First-principles data

r²SCAN gives P1 Te1 Ti1 (space group Immm) a ΔH<sub>f</sub> of -0.81 eV/atom.

r²SCAN predicts that Ti<sub>2</sub>Pd<sub>8</sub>As (titanium palladium arsenide) (space group Immm) has a ΔH<sub>f</sub> of -0.53 eV/atom.

r²SCAN gives B1 Ca1 Ge2 Ru2 (space group P4/mmm) a ΔH<sub>f</sub> of -0.49 eV/atom.

r2SCAN+rVV10 gives BaAu3Bi (space group C2/m) a ΔH<sub>f</sub> of -0.49 eV/atom.